Simulation summary

Li$_2$Al$_2$Si$_4$O$_{11}$(OH)$_2$·H$_2$O (space group P1); r²SCAN shifted to the HSE06 gap; photon energy at which the direct absorption coefficient reaches 1 μm⁻¹ 6.74 eV; computed absorption onset energy minus bandgap 0.62 eV; photon energy at which the direct absorption coefficient reaches 10 μm⁻¹ 8.46 eV; α$_{dir}$(589 nm) 0.00 per μm; theoretical maximum power conversion efficiency of a 0.5 μm thick solar cell from direct absorption 0.0 %
Cs$_3$Ba$_4$(CO$_3$)$_3$F$_5$ (space group P6$_3$mc); DFT-r2SCAN; minimum carbon–oxygen bond distance d$_{min}$ 1.29 Å; minimum barium–fluorine bond distance d$_{min}$ 2.54 Å; minimum cesium–fluorine bond distance d$_{min}$ 3.05 Å
CaTaF7 (space group P21/m); DFT-r2SCAN; electron density-of-states effective mass 16 m₀; conduction-band effective DOS at 300 K 1.6e+21 per cm³; energy of the next conduction band above the lowest one 0.00 eV; hole eff. mass 5.0 m₀; hole density-of-states effective mass 5.8 m₀; effective density of states for holes at T = 300 K 3.5e+20 per cm³
TaNiS$_3$ (space group P2$_1$/m); r²SCAN+rVV10; reflectance at a wavelength of 450 nm 35 %; reflectance at a wavelength of 550 nm 37 %; reflectance at a wavelength of 633 nm 35 %; reflectance at a wavelength of 650 nm 35 %
Ga4Bi3As (space group P-43m); r²SCAN+rVV10; CIELAB lightness 70; a* value 0.00; CIELAB yellow-blue coordinate b* -1; CIE 1976 a,b chroma 1
Na2PbRhF8 (space group P2/m); r²SCAN shifted to the HSE06 gap; long-wavelength index of refraction 1.67; high-frequency dielectric constant 2.80; refractive index at 589 nm 1.54; long-wavelength birefringence 0.064; birefringence (λ = 589 nm) 0.120; photon energy at which the direct absorption coefficient reaches 1 μm⁻¹ 1.65 eV
Ni5Ir (space group P-62m); DFT-r2SCAN; ΔH$_f$ 0.0 eV atom⁻¹
Fe$_2$N (space group P-1); DFT-r2SCAN; occupation n_3d per Fe atom 6.5; centre of gravity of the occupied Fe 3d states with respect to the Fermi energy -3.43 eV; occupation n_2p per N atom 4.4; centre of gravity of the occupied N 2p states with respect to the Fermi energy -6.32 eV